First-principles data

Crystal; Case; Method; Remark; Result
bare Mo(110); "reaction MoO2Cl2 → MoO2Cl2* (between the inhibitors) at a full inhibitor layer of hexanethiol (bound by HexSH → C6H13S* + ½ H2; 5.9 per nm²), 1.54 nm² cell"; optB88-vdW//r2SCAN+rVV10; "not checked against measurements; the inhibitors move aside, over an unknown barrier; the top may be a constrained point on the way into the layer"; "E_TS relative to the separated reactants 1.40 eV; activation energy E_a referenced to the adsorbed state 2.10 eV"
bare (110) face of tungsten; "tetrakis(dimethylamido)hafnium adsorbed on a full inhibitor layer of tris(dimethylamino)(methyl)silane (bound by SiMe(NMe2)3 → SiC5H15N2* + C2H6N*; 1.3 per nm²), less one molecule per cell,, 1.48 nm² surface unit cell"; r2SCAN+rVV10; -; "nearest-neighbour distance from the molecule's Hf to surface W 2.92 Å; Hf height of the precursor above the pristine layer's top heavy atom -1.1 Å; net Bader charge on the adsorbed molecule -0.43 e"
bare (111) face of copper; "reaction Hf(OiPr)4 → C12H27HfO4* + H* (by C-H scission; Hf(OiPr)4 = tetraisopropoxohafnium) at a full inhibitor layer of aniline (bound by aniline → C6H6N* + ½ H2; 5.4 per nm²), surface cell area 1.48 nm², p = 10 Pa"; transition-state theory on rev-vdW-DF2//r2SCAN+rVV10; "not checked against measurements; a higher saddle may lie on the way; a surface atom is drawn up, over an unknown barrier; an unconfirmed saddle; assumes that the H is carried off; the inhibitors move aside, over an unknown barrier; with estimated vibrations"; "log10 of net reaction events per site per second at 150 °C, disregarding competing reactions -23.6; log10 of net reaction events per site per second at 250 °C, disregarding competing reactions -19.8; log10 of net reaction events per site per second at 350 °C, disregarding competing reactions -17.2"
SiOCH model surface of methylated a-SiO2 (2.8 Si-CH3/nm², 1.4 OH/nm²); "hydridodimethylaluminium adsorbed on a full inhibitor layer of (dimethylamino)trimethylsilane (bound by SiMe3(NMe2) + H* → SiC3H9* + C2H7N; 0.7 per nm²), 1.45 nm² surface unit cell"; optB88-vdW//r2SCAN+rVV10; "not checked against measurements; one patch of a glass that a learned potential made; the slab may have a lower form"; energy of molecular adsorption, with negative values meaning bound -0.92 eV
bare (0001) face of ruthenium; "reaction RuO4 → RuO3* + O* at a full inhibitor layer of octylphosphonic acid (bound by OctPO3H2 → PC8H18O3* + ½ H2; 5.7 per nm²), less one molecule per cell,, 1.57 nm² surface unit cell"; optB88-vdW//r2SCAN+rVV10; "not checked against measurements; a structure isn't fully relaxed; from a constrained structure, not a true saddle; other bonds change too; the reference layer relaxed to a lower form; the top may be a constrained point on the way into the layer"; "E_TS relative to the separated reactants -1.04 eV; change in transition-state energy on inhibition, inhibited minus uninhibited, most favourable site on each surface 3.52 eV"
hydroxylated monoclinic ZrO2(-111) with 4.5 bridging OH nm⁻²; "tricarbonyl(trimethylenemethane)ruthenium adsorbed on a full inhibitor layer of ethanol (bound by EtOH + OH* → C2H5O* + H2O; 4.5 per nm²), less one molecule per cell,, 1.33 nm² surface unit cell"; r2SCAN+rVV10; not checked against measurements; energy of molecular adsorption, with negative values meaning bound -0.85 eV
OH-terminated amorphous HfO2 (6.7 OH nm⁻²); "MoO2Cl2 adsorbed on a full inhibitor layer of 3-hexyne (bound by hexyne + H* → C6H11*; 2.5 per nm²), less one molecule per cell,, 1.19 nm² surface unit cell"; transition-state theory on rev-vdW-DF2//r2SCAN+rVV10; "not checked against measurements; one patch of a glass that a learned potential made; with estimated vibrations"; "Arrhenius activation energy E_a,des for desorption of the intact molecule, T = 400 °C 0.70 eV; log10(k_des/s⁻¹) for molecular desorption at 250 °C 11.1; log10(k_des/s⁻¹) for molecular desorption at 400 °C 12.7"
pristine TiN(100); "reaction C2H5* → C2H4 + H* at a full inhibitor layer of iodoethane (bound by EtI → C2H5* + I*; 1.7 per nm²), 1.78 nm² surface unit cell"; transition-state theory on rev-vdW-DF2//r2SCAN+rVV10; r2SCAN+rVV10 missed its lab check on layers' densities and losses; "Arrhenius E_a,fwd at 250 °C 1.11 eV; log10 of the forward rate constant in s⁻¹ at 250 °C 2.5; log10 of the back-reaction rate constant in s⁻¹ at 250 °C 9.3; k_B T² d ln k_des/dT for the gaseous product at 250 °C 0.60 eV; log10 k in s⁻¹ for the product desorption step at 250 °C 9.9"
OH-terminated a-MoO3 (4.1 OH/nm²) as a model for molybdenum native oxide; "reaction O-H* + Ru(tmm)(CO)3 → O-Ru(CO)3(tmm·H)* (Ru(tmm)(CO)3 = tricarbonyl(trimethylenemethane)ruthenium) at a full inhibitor layer of bis(dimethylamino)dimethylsilane (bound by SiMe2(NMe2)2 + H* → SiC4H12N* + C2H7N; 2.0 per nm²), 1.46 nm² surface unit cell"; r2SCAN+rVV10; "not checked against measurements; one patch of a glass that a learned potential made"; ΔE_rxn (separated reactants → adsorbed products) -0.11 eV
Si(100)-(2×1), with one OH and one H on each dimer, and every OH on the same side of the row; "reaction O-H* + MoCl5 → O-MoCl4* + HCl at a full inhibitor layer of (dimethylamino)trimethylsilane (bound by SiMe3(NMe2) + H* → SiC3H9* + C2H7N; 3.4 per nm²), less one molecule per cell,, 1.18 nm² cell, gas at 10 Pa"; transition-state theory on HSE06-D3(BJ)//r2SCAN+rVV10; "not checked against measurements; with estimated vibrations"; "k_B T² d ln k_des/dT for the gaseous product at 400 °C 0.18 eV; log10 k in s⁻¹ for the product desorption step at 400 °C 13.1"
AlN(0001) slab in which three of every four top aluminum atoms carry NH2 and the fourth carries NH3; reaction N-H* + Si(nPr)(OMe)3 → N-Si(nPr)(OMe)2* + MeOH (Si(nPr)(OMe)3 = trimethoxy(propyl)silane), surface cell area 1.00 nm², p = 10 Pa; transition-state theory on HSE06-D3(BJ)//r2SCAN+rVV10; "r2SCAN+rVV10 missed its lab check on sticking probabilities; a higher saddle may lie on the way; an unconfirmed saddle; from a constrained structure, not a true saddle; the polar slab has an unscreened field"; "log10 of net reaction events per site per second at 150 °C, disregarding competing reactions -21.3; log10 of net reaction events per site per second at 250 °C, disregarding competing reactions -18.2; log10 of net reaction events per site per second at 350 °C, disregarding competing reactions -16.1; log10 of net reaction events per site per second at 450 °C, disregarding competing reactions -14.6"
distorted bare cubic TaN(100) surface; butanethiol adsorbed, 1.54 nm² surface unit cell; transition-state theory on optB88-vdW//r2SCAN+rVV10; "not checked against measurements; a structure isn't fully relaxed; its electronic state is in doubt; the ideal slab's distortion is peculiar to this cell"; "Arrhenius activation energy E_a,des for desorption of the intact molecule, T = 250 °C 1.24 eV; log10(k_des/s⁻¹) for molecular desorption at 150 °C 3.1; log10(k_des/s⁻¹) for molecular desorption at 250 °C 5.9; log10(k_des/s⁻¹) for molecular desorption at 350 °C 7.8; log10(k_des/s⁻¹) for molecular desorption at 450 °C 9.2"